- α-AlF3(11-20), top Al atom (originally bonded to 5 F) carrying 3 I (the surface has 3 F fewer), cell area 1.39 nm²: r2SCAN+rVV10 (remark: a state may be metastable) Bader charge of the Al atom 2.40 e, total Bader charge of the ligands -2.07 e, outward displacement of the Al atom 0.38 Å, length of the Al atom's shortest bond to the surface 1.75 Å, number of the Al atom's remaining bonds to the surface 2